{"formula": "SrMg₃In₄", "sg": "P4/mmm, tetragonal", "xc": "r2SCAN", "ΔEf [eV atom⁻¹]": -0.24}
{"formula": "C₁₃H₁₄O₅", "sg": "P2₁, monoclinic", "xc": "r2SCAN+rVV10", "ΔEf [eV atom⁻¹]": -0.29}
{"formula": "Cr₂PdC", "sg": "R3m, rhombohedral", "xc": "r2SCAN", "ΔEf [eV atom⁻¹]": 0.01}
{"formula": "Ti₂W", "sg": "P3̄m1, trigonal", "xc": "r2SCAN", "ΔEf [eV atom⁻¹]": 0.01}
{"formula": "Tl₂Pd₃PtS₆", "sg": "P3̄m1, trigonal", "xc": "r2SCAN", "ΔEf [eV atom⁻¹]": -0.49}
{"formula": "SmZn₃", "sg": "Pnma, orthorhombic", "xc": "r2SCAN", "ΔEf [eV atom⁻¹]": -0.40}
{"formula": "BaLa₂F₈", "sg": "P4/mmm, tetragonal", "xc": "r2SCAN", "ΔEf [eV atom⁻¹]": -4.33}
{"formula": "CaMg6MnO8", "sg": "P4/mmm", "xc": "r2SCAN+U", "ΔEf [eV atom⁻¹]": -2.85}
{"formula": "Fe₂TaIn", "sg": "Fm3̄m, cubic", "xc": "r2SCAN", "ΔEf [eV atom⁻¹]": 0.04}
{"formula": "CoPt₄Cu", "sg": "P4/mmm, tetragonal", "xc": "r2SCAN", "ΔEf [eV atom⁻¹]": -0.13}
{"formula": "CsIrPbH₆", "sg": "P3m1, trigonal", "xc": "r2SCAN", "ΔEf [eV atom⁻¹]": -0.21}
{"formula": "YTiRu₂", "sg": "P4/mmm, tetragonal", "xc": "r2SCAN", "ΔEf [eV atom⁻¹]": -0.51}
{"formula": "Ba2PdCu2", "sg": "C2/m", "xc": "r2SCAN", "ΔEf [eV atom⁻¹]": -0.21}
{"formula": "Cs₃AuPb₄", "sg": "Pmmn, orthorhombic", "xc": "r2SCAN", "ΔEf [eV atom⁻¹]": -0.40}
{"formula": "AgCu₃F₆", "sg": "C2/m, monoclinic", "xc": "r2SCAN", "ΔEf [eV atom⁻¹]": -1.58}
{"formula": "LuNpO₄", "sg": "P4/mmm, tetragonal", "xc": "r2SCAN", "ΔEf [eV atom⁻¹]": -3.58}
{"formula": "SrIn₄S₇", "sg": "Pmmn, orthorhombic", "xc": "r2SCAN+rVV10", "ΔEf [eV atom⁻¹]": -0.99}
{"formula": "Mg₅Sb", "sg": "Cmmm, orthorhombic", "xc": "r2SCAN", "ΔEf [eV atom⁻¹]": -0.11}
{"formula": "Hf₃Pd₁₂In", "sg": "P4/mmm, tetragonal", "xc": "r2SCAN", "ΔEf [eV atom⁻¹]": -0.81}
{"formula": "K₂ScHBr₆", "sg": "P1̄, triclinic", "xc": "r2SCAN+rVV10", "ΔEf [eV atom⁻¹]": -1.60}
{"formula": "Cs2AuO2", "sg": "I4/mmm", "xc": "r2SCAN+rVV10", "ΔEf [eV atom⁻¹]": -1.07}
{"formula": "Rb₂YPaSe₄", "sg": "P2/m, monoclinic", "xc": "r2SCAN+rVV10", "ΔEf [eV atom⁻¹]": -1.78}
{"formula": "C₂₀H₁₆Cl₆N₄O₄", "sg": "P1̄, triclinic", "xc": "r2SCAN+rVV10", "ΔEf [eV atom⁻¹]": -0.19}
{"formula": "La₂Rh₄CuSb₃", "sg": "P4̄m2, tetragonal", "xc": "r2SCAN", "ΔEf [eV atom⁻¹]": -0.84}